Task: estimate the DFT (r2SCAN) result for CsLu(SO4)2 (P-3m1, No. 164).
Answer: net spin moment 0.00 μB per atom

Q: What does r2SCAN+rVV10 give for copper iron diselenide (P-42m, No. 111)?
A: The theoretical density is 5.53 g/cc, the energy above the lowest-energy combination of other phases is -55 meV/atom and the E_coh is 3.98 eV atom⁻¹.
Measurements on CuFeSe2 (eskebornite, Pm-3m) find a density of 5.44 g/cm³ (calculated from X-ray cell).

Task: estimate the DD-r2SCANH with spin-orbit coupling result for RbAlSe2 (C2/c, No. 15).
Answer: DD-r²SCANH direct–fundamental gap difference Eg,dir − Eg 0.05 eV

Task: estimate the DFT (PBE) result for HfTi2N3Br3 (P21/m).
Answer: computed band gap 0.91 eV